## polar orthorhombic hafnium oxide (Pca21), Zr_Hf–O_i complex, charge +1, spin 1/2, about C1 symmetry, nucleus: Hf with 7 O at 2.03 to 2.25 Å, 4.56 Å from the atom with the most spin
DD-PBE0 on HSE06 geometries results
remark: this charge is never the stable one; the electron may be partly the host's own
Voronoi atomic spin population ρ: 0.002 electrons

## 4H-silicon carbide, P_C–Sc_Si complex, 4H polytype, charge +1, spin 1/2, on the quasi-cubic site of C and the quasi-cubic site of Si, about Cs symmetry, nucleus: Si with 4 C at 1.86 to 1.88 Å, 1.86 Å from the atom with the most spin, mean of 2 alike
DD-PBE0 on HSE06 geometries results
Voronoi atomic spin population ρ: 0.002 electrons